Compound, System, Method, Remark, Result
isolated neutral Cr–Se diatomic system, "unrestricted formalism, lowest electronic state obtained", scalar-relativistic MP2, unlike r2SCAN's, excess of α over β electrons at an interatomic distance of 0.7 Å 0.00; excess of α over β electrons at an interatomic distance of 1 Å 0.00; excess of α over β electrons at an interatomic distance of 1.5 Å 2; excess of α over β electrons at an interatomic distance of 1.6 Å 2
gaseous IrF(CO)2⁻, "doublet, anion of: dicarbonylfluoroiridium", ωB97X-D3(BJ), -, Ir-F internuclear distance 2.010 angstrom; minimum center–ligand bond length r(Ir–C) 1.811 angstrom; largest Ir–C separation between centre and ligand 1.830 angstrom; ∠C–Ir–C 93 deg; minimum bond angle θ(C–Ir–F) 115 deg; max. bond angle C-Ir-F 152 deg